Simulation summary

[r2SCAN ΔSCF on r2SCAN+rVV10 geometries] TiN(111) covered by 2/3 ML O + 1/3 ML OH, both on the N sites that continue the bulk lattice, Ti atom (in Cl3Ti; bonded to 3 Cl, and to 3 O of the surface) of the adsorbed product of the step O-H* + TiCl4 → O-TiCl3* + HCl, at a coverage of 1.08/nm² (remark: not checked against measurements; an idealized termination; the product may have lower forms; less sure for a transition metal in a compound): core-level Ti 2p3/2 binding-energy shift (relative to Ti bonded to 4 Cl in gaseous TiCl4, after adding the adsorbate-free surface's work function) = -5.30 eV, initial-state part of the Ti 2p3/2 shift (relative to Ti bonded to 4 Cl in gaseous TiCl4, after adding the adsorbate-free surface's work function) = -1.43 eV, final-state (screening) part of the Ti 2p3/2 shift (relative to Ti bonded to 4 Cl in gaseous TiCl4, after adding the adsorbate-free surface's work function) = -3.87 eV
[r2SCAN ΔSCF on r2SCAN+rVV10 geometries] amorphous HfO2 with 6.7 OH per nm², Ti atom (bonded to 4 O, and to 2 O of the surface) of intact adsorbed Ti(OMe)4, coverage 0.84 per nm² (remark: not checked against measurements; one small patch, and a learned potential made the glass; a bond of the surface opens; less sure, as electrons probably drifted into a level that the hole pulls down; less sure for a transition metal in a compound): core-level Ti 2p3/2 binding-energy shift (relative to Ti bonded to 4 O in gaseous Ti(OMe)4) = -0.33 eV, final-state (screening) part of the Ti 2p3/2 shift (relative to Ti bonded to 4 O in gaseous Ti(OMe)4) = -1.54 eV
[PBEsol ΔSCF on r2SCAN+rVV10 geometries] bare C54-TiSi2(001), surface Ti atom (bonded to 8 Si, and to P of the adsorbate; level with the adsorbate-free surface's top heavy atom) beside reacted PCl3 (split into P (on Si and Ti) and 3 × Cl (on Ti)), coverage 0.64 per nm² (remark: its lab check passed, but had no case like this; the thin slab distorts; the surface is metastable, as it has a lower form; other products may be lower): core-level Ti 2p3/2 binding-energy shift (relative to the substrate's own line) = 0.44 eV
[HSE06 ΔSCF on r2SCAN+rVV10 geometries] surface-hydroxylated bixbyite-structured In2O3(111) bearing 3.4 bridge-bonded OH per nm², Ti atom (in C6H18N3Ti; bonded to 3 N, and to O of the surface) of the adsorbed product of the step O-H* + Ti(NMe2)4 → O-Ti(NMe2)3* + HNMe2, at a coverage of 0.56/nm² (remark: not checked against measurements; the product may have lower forms; less sure for a transition metal in a compound): core-level Ti 2p3/2 binding-energy shift (relative to Ti bonded to 4 N in gaseous Ti(NMe2)4) = -0.10 eV
[HSE06 ΔSCF on r2SCAN+rVV10 geometries] bare anatase TiO2(101), surface Ti atom (bonded to 5 O, and to O of the adsorbate; 0.7 Å below the adsorbate-free surface's top heavy atom) beside intact adsorbed hexafluoroacetylacetone (enol), coverage 0.86 per nm² (remark: its lab check passed, but had no case like this; at best metastable, as a reacted form is lower; less sure, as electrons probably drifted into a level that the hole pulls down; less sure for a transition metal in a compound): core-level Ti 2p3/2 binding-energy shift (relative to the substrate's own line) = -0.04 eV
[PBEsol ΔSCF on r2SCAN+rVV10 geometries] chlorinated α-Al2O3(0001), with 5.1 terminal Cl and 5.1 bridging OH per nm², Ti atom (in C9H21O3Ti; bonded to 3 O, and to 3 O of the surface) of the adsorbed product of the step O-H* + Ti(OiPr)4 → O-Ti(OiPr)3* + iPrOH, at a coverage of 0.73/nm² (remark: not checked against measurements; the product may have lower forms; less sure, as electrons probably drifted into a level that the hole pulls down; less sure for a transition metal in a compound): core-level Ti 2p3/2 binding-energy shift (relative to Ti bonded to 4 O in gaseous Ti(OiPr)4) = 2.26 eV